[RPBE on r2SCAN+rVV10 geometries] one K atom on free-standing monolayer 1T-HfS2 with two S vacancies, one in each face and as close as they can be (remark: not checked against measurements): barrier to pass through the sheet from where it lands = 2.86 eV
[LDA] Hf0.5Zr0.5O2:Sc (6.25 cat%) in the monoclinic P21/c phase with compensating V_O on 1.56% of sites, coherent with the (111) plane of the polar phase at -1% biaxial strain, in its own most stable orientation, one SQS supercell (Hf15Zr15Sc2O63) (remark: not checked against measurements; the monoclinic phase is strongly distorted): shortest edge of the pseudocubic cell = 5.015 Å, middle edge of the pseudocubic cell = 5.112 Å, longest edge of the pseudocubic cell = 5.284 Å
[HSE06 (relaxed in HSE06)] oxygen interstitial defect in amorphous In-Ga-Zn oxide of metal composition In:Ga:Zn = 3:1:1, at a site where it rests at charge 0 as a peroxide ion, with O bonded to Zn at 1.97 Å, Ga at 2.04 Å, and O bonded to In at 2.09 Å, In at 2.19 Å, Fermi level at the conduction band minimum, against ½O2 (remark: a learned potential made the glass; not checked against measurements, and a related check on crystals missed; one site in one model): formation energy (charge 0) = 0.63 eV, formation energy (charge -1) = 0.96 eV, formation energy (charge -2) = -0.18 eV
[transition-state theory on rev-vdW-DF2//r2SCAN+rVV10] amorphous Si2N2O with 1.7 NH2, 3.4 OH and 3.4 NH per nm², reaction NH2* + H2O2 → OOH* + NH3 (surface group's replacement), A = 1.18 nm² per surface cell (remark: not checked against measurements; its edge-sharing tetrahedra may be unusually reactive; one patch of a glass that a learned potential made): log10 of the rate of crossing the barrier in s⁻¹ (from the gas at 1 Torr, per free site, 100 °C) = -1.0, log10 of the rate of crossing the barrier in s⁻¹ (from the gas at 1 Torr, per free site, 200 °C) = -0.8, log10 of the rate of crossing the barrier in s⁻¹ (from the gas at 1 Torr, per free site, 300 °C) = -0.7, log10 of the rate of crossing the barrier in s⁻¹ (from the gas at 1 Torr, per free site, 400 °C) = -0.6, log10 of the rate constant of crossing the barrier in s⁻¹ (from the adsorbed state, 100 °C) = 1.7, log10 of the rate constant of crossing the barrier in s⁻¹ (from the adsorbed state, 200 °C) = 3.7